Pt3Cd2 (P4/m) by r2SCAN meta-GGA => K$_{0}$ 176 GPa
Cu$_{3}$NiO$_{6}$ (copper nickel oxide) (#65) by r2SCAN, with independent particles => extinction coefficient k of the film at 193 nm 0.82, real part of the film's complex refractive index at 193 nm 1.25
LaGaBi2 (P6/mmm) by r2SCAN meta-GGA => red-green coordinate a* minus yellow-blue coordinate b* 0.5
BaO$_{3}$ (barium oxide) (#41) by PBE0 (remark: without LO-TO splitting) => ω$_{max}$(Γ) 966 cm^-1
LiCuO (I4/mmm) by HSE06 with independent particles => ε$_{∞}$ (HSE06-IPA) 4.42, HSE06 absorption coefficient at 193 nm 62.27 per μm
Ti3BiTe (P4/nmm) by r2SCAN meta-GGA => shear modulus G 19 GPa, elastic modulus (E) 48 GPa
Zn$_{4}$CdSe$_{4}$S (#44) by HSE06 hybrid DFT => calculated VBM–CBM gap 2.4 eV
zircon-type VLuO$_{4}$, temperature: 300 by HSE06 hybrid DFT => maximum directional lattice thermal conductivity κ$_{lat}$ at T = 300 K (BTE with HSE06 force constants) 7.39 W/mK, κ$_{L}$,avg (300 K, isotopically pure, BTE, HSE06) 6.45 W/mK, relative contribution of four-phonon processes to the scattering of heat-carrying modes at 300 K, from the Boltzmann transport equation with HSE06 7.0 %, phonon mean free path at which the normalized cumulative κ$_{L}$ reaches 0.5 (BTE with HSE06, T = 300 K) 26.5 nm, BTE-calculated a-axis lattice thermal conductivity κ$_{L}$ at T = 300 K at the HSE06 level 5.97 W/mK, phononic thermal conductivity κ$_{ph}$ parallel to the crystallographic b axis at 300 K from the BTE at the HSE06 level 5.97 W/mK [measured: thermal conductivity 7.5 W/(m K) (single crystal, along a, undoped, approximate literature average)]
Ga$_{4}$Cr$_{2}$O$_{9}$ (gallium chromium oxide) (#12), temperature: 300 by Boltzmann equation in PET-OMat, on a structure that the potential relaxed and DFT didn't => MLIP-BTE fraction of phonon thermal conductivity arising from intermode tunneling at 300 K 4.62 %, Γ$_{4ph}$/Γ$_{total}$ of heat-carrying modes (300 K, BTE, ML potential) 4.1 %, phonon MFP at 50% of cumulative κ$_{L}$ at 300 K from the Boltzmann transport equation with an MLIP 110.9 nm, κ$_{L}$ along a at 300 K (MLIP, BTE) 13.89 W/mK, BTE-calculated LTC along the b axis at 300 K using a machine-learning force field (MLFF) 18.93 W/mK, κ$_{ph}$ ∥ c (300 K, BTE, ML potential) 16.37 W/mK
YZr$_{2}$Ru$_{3}$ intermetallic (#123) by isotropic Eliashberg theory in r2SCAN => isotropic Migdal–Eliashberg critical temperature 0.0 K
YSc$_{3}$O$_{6}$ (yttrium scandium oxide) (#11) by r2SCAN+rVV10 => shear modulus G 94 GPa, elastic modulus (E) 242 GPa
CoAl$_{6}$ intermetallic (#63) by r2SCAN, for the best-conducting or the mean polarisation => lowest plasmon energy (best-conducting or mean polarization) 17.37 eV